DD-PBE0 on HSE06 geometries run on IGZO [P2/m], Hg on the Ga site (Hg_Ga), Ga/Zn order: rows, defect charge: 0, electron spin S: 1/2, approx. point group: Cs finished: combined contribution of all gallium atoms to the net spin magnetisation = -0.01 electrons, combined contribution of all mercury atoms to the net spin magnetisation = 0.19 electrons, combined contribution of all indium atoms to the net spin magnetisation = 0.00 electrons, combined contribution of all oxygen atoms to the net spin magnetisation = 0.81 electrons, combined contribution of all zinc atoms to the net spin magnetisation = 0.00 electrons
r²SCAN+rVV10 run on SiMeCl3 adsorbed on bare NiAl(110), intact molecule, surface coverage 1.08 nm^-2 (remark: at best metastable, as a reacted form is lower in r2SCAN+rVV10) finished: shortest non-bonded adsorbate Cl to surface Al distance = 3.52 Å, largest-magnitude change in Si-Cl bond length on adsorption (signed) = 0.008 Å, largest-magnitude change in Si-C bond length on adsorption (signed) = -0.005 Å, largest-magnitude change in C-H bond length on adsorption (signed) = 0.003 Å
PBEsol + Boltzmann transport with a constant mean free path run on CaCu5-type SrPt₅, crystal structure from r2SCAN (remark: the same calculation in r2SCAN missed its lab check; the mean Hall coefficient's sign depends on the scattering that is assumed) finished: ordinary low-field Hall coefficient RH for B ∥ a at 295 K (negative for electrons) = -2.42 ×10⁻¹⁰ m³/C, ordinary Hall coefficient R0 in the low-field limit (T = 295 K, H ∥ c, negative for electrons) = -0.242 ×10⁻¹⁰ m³/C, low-field ordinary Hall constant at 295 K, averaged over field directions (positive if hole-like) = -1.69 ×10⁻¹⁰ m³/C
r²SCAN on r²SCAN+rVV10 geometries run on a free-standing (100) film of 3 cation layers cut from antipolar orthorhombic (Pbca) ZrO2, indexed on a 10.1 × 5.3 × 5.1 Å cell, bare (remark: not checked against measurements; it may have no barrier to the lower form; only metastable) finished: E_surf (mean of both faces) = 2.2 J/m², excess energy over the monoclinic bulk crystal (space group P21/c) = 1242.6 meV per cation, absolute vacuum-level difference between the two surfaces = 0.34 eV
LDA run on Hf₀.₅Zr₀.₅O₂ in the tetragonal P42/nmc structure with Ca replacing 6.25% of the cations, charge-balanced by vacancies on 3.12% of the O sites, epitaxially strained to the (111) plane of the polar phase at +2% biaxial strain, in its own lowest-energy orientation, single Hf₁₅Zr₁₅Ca₂O₆₂ SQS (remark: the same calculation in r2SCAN+rVV10 missed its lab check; the tetragonal cell is distorted, and is tetragonal only on average) finished: mean static dielectric constant at fixed strain = 30.0, zero-frequency out-of-plane permittivity, strain-clamped, with the fourfold axis roughly 55° from the film normal = 23.9, lowest principal static dielectric constant at constant strain = 23.3, second-largest principal static permittivity at constant strain = 29.4, largest principal low-frequency dielectric constant, clamped (fixed strain) = 37.2
r²SCAN run on fluorinated m-HfO₂(1̄11) slab with F coverage of 18.3 nm⁻², one impact of a neutral 25 eV Ar atom, incident along the normal, aimed at a point 0.1 Å from the highest atom, which is F, on a line that passes 0.08 Å from F 1.8 Å above the top and 0.69 Å from Hf at the top, slab at 0 K (remark: not checked against measurements; one trajectory, not a mean) finished: lasting change in total energy on going from the undisturbed target and free incident particle to the relaxed target plus any departed particles at rest = 0.98 eV
ωB97M-V/SMD//B3LYP-D4 run on the second transition state in the aqueous cleavage of the Si-O bond of Si(OH)3-OZr(OH)3 (a cluster model of a silicate of Zr) by OH⁻, 3 further explicit waters, etchant at 1 mol/L, associative path; at this point: H transfer finished: Si–O(leaving group) Wiberg bond index = 0.59, IAO partial charge of the central Si = 1.88 e, net atomic charge of the leaving O from IAO population analysis = -0.85 e
GGA-PBEsol run on titanium nitride, Ga on the Ti site (Ga_Ti) (remark: not checked against measurements) finished: relaxation volume ΔV_rel = 0.8 Å3, slope of the defect formation energy versus biaxial strain in the (001) plane (tensile positive) = -25 meV/%, dE_f/dε (uniaxial stress ∥ [100], tensile ε > 0) = -10 meV/%
rev-vdW-DF2 run on surface reaction Si₂H₆(a) → SiH₃SiH₂(a) + H(a) on the Si termination of HfSi(210) (unit cell axes b < c < a) (remark: not checked against measurements) finished: reaction energy for separately adsorbed reactants and products = -0.51 eV
transition-state theory on r²SCAN+rVV10 run on α-quartz SiO₂(0001) slab at a geminal hydroxyl coverage of 9.7 OH/nm², etch step (*O)SiF3 + COF2(g) → *OCOF + SiF4(g) (COF2 breaking the last Si-O back bond; once the site has reacted with 1 HF), 1.44 nm² slab model (remark: this method missed its lab check on barriers) finished: log₁₀[r(1 Torr, 25 °C)/s⁻¹] for reaction from the gas phase (r per free site) = -41.8, log₁₀[r(1 Torr, 250 °C)/s⁻¹] for reaction from the gas phase (r per free site) = -24.3, log₁₀[r(1 Torr, 600 °C)/s⁻¹] for reaction from the gas phase (r per free site) = -14.8, log10 k (k in s⁻¹, reaction from the adsorbed state, 25 °C) = -35.0, log10 k (k in s⁻¹, reaction from the adsorbed state, 250 °C) = -15.7, log10 k (k in s⁻¹, reaction from the adsorbed state, 600 °C) = -5.5
r²SCAN run on W [Im-3m], In on W's site (remark: the same calculation in PBEsol missed its lab check) finished: principal value of the isotropic elastic dipole tensor, P (positive = expansive) = 7.0 eV
r²SCAN run on amorphous indium gallium zinc oxide with an atomic ratio of In:Ga:Zn = 5:1:3, O atom (bonded to 1 In, 1 Ga and 1 Zn; to 1 In, 1 Ga and 2 Zn without the defect; 2.89 Å from the defect) at an O vacancy (charge +2; the missing O was bonded to 2 In and 2 Zn; nearest metals Zn at 2.3 Å, In at 2.6 Å, Zn at 2.8 Å, In at 2.8 Å and Ga at 3.1 Å) (remark: such values missed their lab check; a learned potential made the glass; includes a lasting rearrangement of the glass) finished: C_Q(¹⁷O) = 4.60 MHz, EFG asymmetry parameter η = 0.46
HSE06 (partly with r²SCAN force constants) + T-matrix and Boltzmann transport run on aluminum nitride, Ca on the Al site (Ca_Al), charge state -1, free-carrier scattering neglected, defect concentration 1 × 10²⁰ cm⁻³, directionally averaged (remark: the same calculation in r2SCAN missed its lab check on dopants that give free carriers) finished: lattice thermal conductivity at room temperature with defect scattering from the mass difference only = 294 W m⁻¹ K⁻¹
LDA run on w-ZnO:Sr with Sr at 8.33% of cation sites, cell and ions relaxed to zero stress, single Zn₄₄Sr₄O₄₈ SQS cell (remark: the same calculation in r2SCAN+rVV10 missed its lab check) finished: electronic dielectric constant in the basal plane = 4.81, electronic dielectric constant along [0001] = 4.87
r²SCAN-D4//ωB97X-D3(BJ) run on gas-phase dissociation AlH(NMe2) → AlH + NMe2 (remark: not checked against measurements) finished: 0 K bond dissociation energy = 2.62 eV
rev-vdW-DF2 run on CH₃OH/θ-CuAl₂(001) (Al-terminated) (remark: this method missed its lab check on binding energies) finished: harmonic-oscillator adsorption free energy at 10 Pa, 200 °C = 0.39 eV, harmonic-oscillator adsorption free energy at 10 Pa, 300 °C = 0.63 eV, harmonic-oscillator adsorption free energy at 10 Pa, 400 °C = 0.87 eV
ωB97M(2)//PBE0-D3(BJ) run on gas-phase reaction MgCl(OH) → MgCl + OH (remark: not checked against measurements) finished: BDE at 298 K = 438.7 kJ mol⁻¹
LAK on r²SCAN geometries run on amorphous GaZnO_x (Ga/Zn = 1/1), Ga atom (bonded to 4 O; 3.61 Å from the defect) at interstitial H (charge -1; as a hydroxyl; nearest metals Ga at 2.4 Å, Zn at 2.4 Å, Zn at 2.7 Å, Zn at 3.1 Å and Zn at 3.2 Å) (remark: such values missed their lab check; a learned potential made the glass; metals trap two of the electrons, and in HSE06 such forms are almost never as stable as charge +1; includes a lasting rearrangement of the glass) finished: gallium-71 quadrupolar coupling C_Q = 14.3 MHz
B3LYP-D4/C-PCM run on aqueous In(OH)2(H2O)-OSn(OH)3, before any attack on the bond shown by the dash finished: In-O bond distance (bond to the leaving group) = 2.065 Å
harmonic transition-state theory on optB88-vdW//rev-vdW-DF2 run on bond cleavage in SiH₃SiH₂SiH₂* yielding SiH₂SiH₂* and SiH₃* on a hexagonal MoSi₂(101̄1) surface terminated by Si atoms (remark: the same calculation in rev-vdW-DF2 missed its lab check on barriers; only an estimate, as no saddle converged; further bonds break past the saddle) finished: log10 of the reverse rate constant in s⁻¹ at 300 °C, per site at unit coverages = -0.4
r²SCAN run on TiN(111)/orthorhombic Hf₀.₅Zr₀.₅O₂/TiN(111) heterostructure with one O atom replaced by F, d = 1.1 Å from the electrode's outermost plane, interface 1, 3 Ti + 1 Zr coordination, 6.3×10¹³ cm^-2 (remark: one site in one model; includes another atom's leaving its site; not checked against measurements) finished: defect formation energy for electrons exchanged with the electrode Fermi level, with respect to F₂ and O₂ molecules = 0.71 eV
DD-PBE0 run on self-trapped holes (a peroxide at charge +2) in amorphous Ga-Zn oxide (Ga:Zn = 5:1), on atoms within a few Å of an O site at the top of the valence band, originally bonded to Ga at 1.88 Å, Ga at 1.91 Å, Zn at 1.92 Å (remark: a learned potential made the glass; not checked against measurements, and a related check on crystals missed; a single hole may be bound too weakly; one site in one model) finished: effective U parameter (correlation energy) = -0.93 eV
r²SCAN with a full core hole run on amorphous In-Ga-Zn oxide (In:Ga:Zn = 2:1:2), O atom (neighbours Ga at 1.83 Å (which has 4 O), Ga at 1.86 Å (5 O), Zn at 2.11 Å (5 O); 3.39 Å from the defect) at an O vacancy (charge 0; the missing O was bonded to 2 In and 2 Zn; nearest metals In at 2.0 Å, In at 2.2 Å, Zn at 2.6 Å, Zn at 3.1 Å and In at 3.7 Å), 1 eV broadening, energy scale calibrated to ZnO's measured peak (remark: such values missed their lab check; a learned potential made the glass; it may ionize in a larger cell) finished: oxygen K-edge photoabsorption onset (defined by σ reaching 0.25 Mb) = 532.45 eV, absorption-weighted mean photon energy ⟨E⟩ at the O K edge from 528 to 548 eV = 538.47 eV, oxygen K-edge absorption peak energy (1st of 2 peaks) = 534.7 eV, O K-edge XAS peak position (peak 2 of 2) = 537.5 eV
r²SCAN+rVV10 run on isolated Ru adatom on Mo(110) with 25% In in the top layer (remark: the added element's arrangement is assumed) finished: shortest adatom–Mo bond length at the saddle point of the hop with the lowest activation energy = 2.14 Å, perpendicular height at the transition state for the most favourable hop, referenced to the clean surface's highest atom = 1.33 Å, QTAIM (Bader) charge at the saddle point of the lowest-barrier hop = -0.41 e, abs(μ_spin) on the adatom (Hirshfeld, easiest-hop saddle) = 0.00 Bohr magnetons